{"compound": "β-Si3N4(0001) with 6.0 NH2 and 6.0 NH per nm²", "system": "Cl atom (in Cl2H3N2Si; bonded to Si; one of 2 alike) of the adsorbed product of the step N-SiCl3* + N2H4 → N-SiCl2(NHNH2)* + HCl (earlier: SiCl4 binds at N-H and loses Cl as HCl), coverage 0.67 per nm²", "method": "PBEsol ΔSCF on r2SCAN+rVV10 geometries", "remark": "not checked against measurements; the product may have lower forms", "Cl 2p3/2 BE shift (reference: Cl attached to Si in SiCl4 vapor) [eV]": -2.52}
{"compound": "hydroxylated wurtzite ZnO(0001) surface with 5.6 OH per nm² in bridge sites", "system": "Cl atom (bonded to O and Zn of the surface; accepting an H bond from O) of reacted Cl2 (split into Cl (on Zn) and Cl (on O and Zn)), coverage 0.92 × 10¹⁴ cm⁻²", "method": "HSE06 ΔSCF on r2SCAN+rVV10 geometries", "remark": "not checked against measurements; the slab has an unscreened polarization field; other products may be lower; less sure, as electrons probably drifted into a level that the hole pulls down", "Cl 2p3/2 binding energy minus that of Cl bonded to Cl in gaseous Cl2 [eV]": -3.84}
{"compound": "bare Cu2O(111)", "system": "Cl atom (in Cl3Si; bonded to Si, and to Cu of the surface) of reacted SiCl4 (split into Cl3Si (on Cu and O) and Cl (on Cu)), coverage 0.81 per nm²", "method": "r2SCAN ΔSCF on r2SCAN+rVV10 geometries", "remark": "not checked against measurements; another termination may be more stable; the surface is metastable, as it has a lower form; includes a rearrangement of the slab; other products may be lower; less sure, as electrons probably drifted into a level that the hole pulls down", "Cl 2p3/2 BE shift (reference: Cl attached to Si in SiCl4 vapor) [eV]": -0.83, "final-state component ΔE_final of the Cl 2p3/2 shift from Cl bonded to Si in SiCl4 gas [eV]": -2.01}
{"compound": "clean Cu(111)", "system": "Cl atom (bonded to 3 Cu of the surface; one of 3 alike) of reacted BiCl3 (split into Bi (on Cu) and 3 × Cl (on Cu)), coverage 1.14 × 10¹⁴ cm⁻²", "method": "PBEsol ΔSCF on r2SCAN+rVV10 geometries", "remark": "not checked against measurements; other products may be lower", "BE(Cl 2p3/2) + Φ(adsorbate-free surface) − BE(Cl 2p3/2, Cl bonded to Bi in BiCl3 gas) [eV]": -2.10}